DFT results

Compound & System & Method & Remark & Segregation energy from the same defect in bulk TiSi2 (negative if bound) [eV] \\
\hline
diffusion of the interstitial N along the coincidence interface of C54 TiSi2(001) with two sheets of graphene & matched at 1:4 surface cells, rotated by 0.1°, graphene strained by -2.8% and -3.4%, with a the shortest axis and c the longest & RPBE+D4 & the same calculation in r2SCAN missed its lab check; an idealized interface & -1.94 \\
diffusion of the pair of substitutional As and a vacancy on Si sites along the (131) twin boundary in C54 TiSi2 & conventional cell with a the shortest and c the longest edge & GGA-PBEsol & not checked against measurements & -1.24 \\
diffusion of the pair of substitutional Cl and a vacancy on Si sites along the coherent interface of C54 TiSi2(001) with O-terminated α-quartz SiO2(0001) & 1:1 commensurate surface cells, twist angle 0.1°, in-plane strains of -2.9% and -3.4% in SiO$_2$, axes chosen so that a < b < c & GGA-PBEsol & the same calculation in r2SCAN missed its lab check; an idealized interface & -3.47 \\